DFT results

According to r²SCAN on HSE06 geometries, substitutional Pd on the Zr site in baddeleyite (ZrO2) (charge +1, spin 1/2, about C1 symmetry, nucleus: Zr with 7 O at 2.04 to 2.30 Å, 4.78 Å from the atom with the most spin) (remark: hardly checked against measurements for such a metal; a lower, rearranged state exists; the isotropic part lacks core polarization; in a test radical the isotropic part was over 25% off the all-electron value) has an axial ⁹¹Zr hyperfine coupling b (A∥ = a + 2b) of -0.69 MHz.